First-principles data

ordered Hf0.5Zr0.5O2 (space group Pc, no. 7), Al_Zr-C_O pair, polar orthorhombic phase, Hf and Zr in alternate (001) planes, charge 0, spin 1/2, on the O site with 1 Hf and 2 Zr at a mean 2.11 Å, about C1 symmetry, nucleus: C with 1 O at 1.48 Å, 1 Al at 1.94 Å and 1 Hf at 2.31 Å, part of the defect and with the most spin by r2SCAN on HSE06 geometries -> atomic spin population (Voronoi partitioning) 0.751 electrons
beta-trisilicon tetranitride, Ge_Si-P_Si pair, charge 0, spin 1/2, about C1 symmetry, nucleus: Si with 4 N at 1.66 to 1.74 Å, 2.99 Å from the atom with the most spin by HSE06 hybrid DFT (remark: this charge is never the stable one) -> atomic spin population (Voronoi partitioning) 0.027 electrons, s-orbital spin population in the atom's PAW sphere 0.004 electrons, site-projected net spin of p character (PAW sphere) 0.009 electrons, d contribution to the site's PAW-sphere spin magnetisation 0.007 electrons